DFT results

1. an O vacancy near the interface of SiO2 on relaxed Si0.5Ge0.5(001), 0.1 Å into the Si0.5Ge0.5 from interface 1, total charge 0, reaction: Si-Si + H2 → Si-H + H-Si: HISS (remark: one path at one site in one model; not checked against measurements) reverse reaction barrier 2.01 eV
2. fluorinated anatase TiO2(101), with 5.2 terminal F and 5.2 bridging F per nm², etch step *TiF2 + *O + HF(g) + H2O(g) → *TiF2-F + *O-H + H2O(g), where F is shared with Ti (HF splitting its H-F bond over TiF2 and O, with H2O as the proton's relay), 1.16 nm² supercell: RPBE//r2SCAN+rVV10 (remark: not checked against measurements; a higher saddle may lie on the way; the product is barely a minimum; the saddle covers only a later part of the step; the saddle covers only part of the step) energy barrier of the back reaction from the adsorbed products 0.16 eV
3. hydroxylated α-cristobalite SiO₂(101) with 4.9 single silanols per nm², reaction O-WCl4* + N2H4 → O-WCl3(NHNH2)* + HCl (co-reactant's ligand exchange; following O-H* + WCl5 → O-WCl4* + HCl; the grafted W is bonded to one O and one OH of the surface), 1.63 nm² supercell: RPBE//r2SCAN+rVV10 (remark: r2SCAN+rVV10 missed its lab check on barriers; other bonds change too; the saddle may be that of another motion) reverse barrier height with respect to the products in their adsorbed state 0.14 eV, overall energy barrier including desorption (largest rise from any state to a later one) 1.32 eV
4. otherwise H-covered Si(001) with a (2×1) reconstruction, reaction BH3(g) → BH2* + H* (dissociative adsorption) at the two atoms of one dimer (bare Si and bare Si), 2.36 nm² supercell: r2SCAN+rVV10 (remark: this method missed its lab check on barriers; a higher saddle may lie on the way; the saddle covers only a later part of the step; the saddle covers only part of the step) activation energy of the reverse reaction 0.05 eV